DFT results

Compound; Space group; Theory; Result
Li3MnTeO6; C2, #5; r2SCAN+U; hole mass (along a) 4.5 m_e
Na2Cr2AsSe6; C2/m; DFT (r2SCAN); "hole mass (along b) 0.61 m_e; hole mass (at 2° from a) 0.81 m_e; hole mass (at 2° from the normal to the ab plane) 16 m_e"
Al2SnS4; Cccm, #66; DFT (r2SCAN); "hole mass (along b) 0.37 m_e; hole mass (along c) 0.44 m_e; hole mass (along a) 1.2 m_e"
YZn3P3; P6_3/mmc, #194; DFT (r2SCAN); "hole mass (in the ab plane) 0.36 m_e; hole mass (along c) 0.77 m_e"
alpha-Tb2S3; -; DFT (r2SCAN); "hole mass (along a) 0.61 m_e; hole mass (along c) 0.99 m_e; hole mass (along b) 1.1 m_e"
Rb4OICl; Cmcm, #63; r2SCAN+rVV10; "hole mass (along a) 0.95 m_e; hole mass (along c) 1.0 m_e"
LiMnF4·H2O; Pnma; r2SCAN+U; "hole mass (along a) 3.1 m_e; hole mass (along c) 3.3 m_e; hole mass (along b) 9.5 m_e"
Zn2PdO4; P4_122, #91; DFT (r2SCAN); "hole mass (in the ab plane) 9.5 m_e; hole mass (along c) 3.3 m_e"